Calculated properties

Task: estimate the r²SCAN+rVV10 result for TlCd(NO2)3 in R3.
Answer: ΔHf -0.54 eV per atom

Task: estimate the r²SCAN result for Fe2NiB in I-4, tetragonal.
Answer: ΔHf -0.16 eV per atom

Task: estimate the r²SCANh result for Ag24Sb7CS32 in Cm, monoclinic.
Answer: ΔHf -0.16 eV per atom

Task: estimate the r²SCAN result for MgVO3 in P-1, triclinic.
Answer: ΔHf -2.79 eV per atom